DFT results

crystal; symmetry; case; method; remark; result
alpha-Al2O3; R-3c, #167; defect pair of Hf replacing Al and H in an interstitial position, charge +1, spin 1/2, about C1 symmetry, nucleus: Al with 6 O at 1.89 to 1.93 Å and 1 H at 1.93 Å, 1.93 Å from the atom with the most spin; HSE06 hybrid DFT; this charge is never the stable one; "²⁷Al nuclear quadrupole coupling constant (NQCC) 0.58 MHz; ∫(ρ↑ − ρ↓) dV over the atom's Voronoi cell -0.004 electrons; s-orbital spin population in the atom's PAW sphere -0.002 electrons; atomic p spin population ρp (PAW sphere) -0.004 electrons; d-orbital spin population in the atom's PAW sphere 0.001 electrons"
wurtzite AlN; P6_3mc, #186; defect pair of C replacing N and Zr replacing Al, charge -1, spin 1/2, about Cs symmetry, nucleus: Al with 4 N at 1.86 to 1.91 Å, 3.01 Å from the atom with the most spin; PBEsol on HSE06 geometries; -; "²⁷Al nuclear quadrupole coupling constant (NQCC) -2.20 MHz; ∫(ρ↑ − ρ↓) dV over the atom's Voronoi cell 0.020 electrons"